Calculated properties

Formula	System	Functional	Remark	Result
Ga on As's site near the interface of HfO2 on GaAs(110)	3.1 Å into the GaAs from interface 1, the upper (110) face of GaAs against HfO2, at a site bonded to 4 Ga	HSE06	one site in one model; this method missed its lab check	transition level above valence band of GaAs (0/-2) 0.72 eV; transition level below conduction band of GaAs (0/-2) 0.53 eV; transition level above valence band of amorphous HfO2 (0/-2) 4.17 eV; transition level below conduction band of amorphous HfO2 (0/-2) 1.38 eV
interstitial H near the interface of Al2O3 on As-terminated GaAs(001)	1.0 Å into the GaAs from interface 2, the lower As-terminated (001) face of GaAs against Al2O3, bonded to 1 As at charge +1, bonded to 1 As at charge -1	TASK	one site in one model; the same calculation in HSE06 missed its lab check	transition level above valence band of GaAs (+1/-1) 0.60 eV
interstitial H in the near-interface region of a pseudomorphic In0.5Ga0.5P/GaAs(001) heterostructure	interface 1, 7.1 Å into the GaAs, charge-dependent bonding: 1 As + 1 Ga (q = +1), 1 Ga (q = -1)	HSE06	one site in one model; this method missed its lab check	transition level above valence band of GaAs (+1/-1) 0.81 eV; transition level below conduction band of GaAs (+1/-1) 0.44 eV; transition level above valence band of In0.5Ga0.5P (+1/-1) 1.16 eV; transition level below conduction band of In0.5Ga0.5P (+1/-1) 0.60 eV